DFT results

Compound	Space group	Functional	Result
Sc5Zr5Sb6	Amm2	r2SCAN meta-GGA	3d-projected local density of states at the Fermi level per eV per scandium atom 0.58; 4d-projected local density of states at the Fermi level per eV per zirconium atom 0.78; 5s-projected local density of states at the Fermi level per eV per antimony atom 0.008; 5p-projected local density of states at the Fermi level per eV per antimony atom 0.077
La$_3$Rh$_2$Pt$_7$	R-3m	r2SCAN meta-GGA	5d-projected local density of states at the Fermi level per eV per lanthanum atom 0.45; 4f-projected local density of states at the Fermi level per eV per lanthanum atom 0.052; 4d-projected local density of states at the Fermi level per eV per rhodium atom 1.01; 5d-projected local density of states at the Fermi level per eV per platinum atom 0.43